Task: estimate the HSE06 on r2SCAN geometries result for an O atom (bonded to 3 In and 1 Zn; 2.57 Å from the defect) at an O vacancy with one H 3.7 Å away (charge +1; as H on metal; the missing O was bonded to 3 In and 1 Zn; the metals nearest to the vacant site are Zn at 1.6 Å, In at 2.1 Å, In at 2.6 Å, Zn at 3.0 Å and In at 3.0 Å) in amorphous In-Ga-Zn oxide (In:Ga:Zn = 5:1:3) (remark: such values missed their lab check; a learned potential made the glass).
Answer: ¹⁷O quadrupole coupling C_Q (eQV_zz/h) 2.54 MHz